With PET-MAD-S 1.6 (machine-learned potential), we obtain for NaTiAsCl (space group #160) a bulk modulus of 40 GPa.